Computed values

compound & symmetry & case & functional & remark & result & measured \\
\hline
Bi$_{4}$Sb$_{2}$Se$_{4}$S$_{2}$Te$_{3}$ & P$\bar{1}$ & - & rev-vdW-DF2 & - & mean atomic volume 29.7 Å^3/atom & - \\
In$_{2}$Ba$_{3}$Ge$_{4}$ & C2/m & (001) surface plane, t$_{film}$ = 17.4 Å & r²SCAN+SOC & - & γ$_{surf}$ 0.52 J/m^2 & - \\
U2Ir2Sn & P4/mbm & (100) surface, 3.8 Å film & DFT (PBEsol) & - & mean density of states in a window of roughly ±0.2 eV centred on E$_{F}$ 2.081 states/eV per atom; spin polarization P close to the Fermi level 55.65 %; highest spin magnetic moment among all atomic sites 1.501 μ_B & - \\
FeP$_{4}$ & C222$_{1}$ & (010) surface plane, t$_{film}$ = 10.1 Å & PET-OMat-S (machine-learned potential) & - & γ$_{surf}$ 1.70 J/m^2 & - \\
chalcopyrite AgInS2 & I-42d & Ti substituting for In, 1 in 10 & SCAN+rVV10 & - & calculated widest gap in the density of states around E$_{F}$ 0.877 eV; calculated HOMO-LUMO gap 0.000 eV & undoped AgInS2 (chalcopyrite, I-42d): band gap = 1.87 eV (direct) \\
Cu$_{3}$SbTe$_{4}$ & Pmn2$_{1}$ & - & DFT (r2SCAN) & - & formation energy per atom -0.08 eV atom⁻¹ & - \\
Ti$_{2}$CrTe$_{4}$ & - & thin (110)-oriented layer, ≈7-Å-thick layer with the outermost Te substituted by S, indices in the ordered crystal's lattice basis & DFT (r2SCAN) & doubtful & EA 4.66 eV & - \\
Ga$_{3}$RhSc$_{4}$ & P4/mmm & (110) surface plane, t$_{film}$ = 7.0 Å & hybrid DFT (HSE06) & doubtful: it includes the strain energy of another functional's geometry & γ$_{surf}$ 1.37 J/m^2 & - \\
ordered InP$_{0.5}$As$_{0.5}$ & Cm & substitutional iron impurity at the indium site (site 1 of 8), 1 of 16 replaced & r²SCAN+rVV10 & doubtful: it includes the strain energy of another functional's geometry & substitutional energy 1.45 eV & - \\
InAuLa & - & thin (001)-oriented layer, with a thickness of about 12 Å, orientation given in the ordered crystal's own axes & hybrid DFT (HSE06) & - & calculated band-gap energy 0.00 eV & - \\
MoN$_{2}$ & P$\bar{6}$m2 & - & DFT (r2SCAN) & - & lattice parameter a 2.906 Å; c 3.876 Å; calculated density 7.262 g/cm^3; average nearest-neighbor distance ⟨d$_{NN}$⟩ 1.624 Å; minimum interatomic distance 1.392 Å & - \\
TiCs$_{2}$Br$_{5}$I & I4mm & neutral cesium monovacancy, calculated in a cell of 36 atoms & DFT (r2SCAN) & - & mean radial displacement of the defect's first coordination shell (positive outward) 0.020 Å; maximum change in position of a host atom 0.078 Å & - \\